First-principles data

According to r2SCAN, AlCu (Pmmn, #59) (+3.6% isotropic strain within the (010) plane) (remark: without LO-TO splitting) has a highest Γ-point phonon frequency of 342 1/cm.

At the PBE level, GaAlN₂ (P3m1, #156) (-1.6% isotropic strain within the (0001) plane) (remark: without LO-TO splitting) shows a highest Γ-point phonon frequency of 698 1/cm.

According to PBEsol, W₂MoN₃ (P6̄m2, #187) (-2% isotropic strain within the (0001) plane) (remark: without LO-TO splitting) has a highest Γ-point phonon frequency of 530 1/cm.

According to MACE-MPA-0 (machine-learned potential), InScTe₃ (Cc, #9) (remark: doubtful: it relaxed to a cell whose proportions differ from the given one's by over 8%; without LO-TO splitting) has a highest Γ-point phonon frequency of 205 1/cm.